Calculated properties

thallium indium sulfide TlIn₅S₈ (C2/m) | r2SCAN | mass density: 5.14 g/cm³ | signed distance to the hull of all other phases (positive above): 8 meV/atom | cohesive energy: 3.44 eV per atom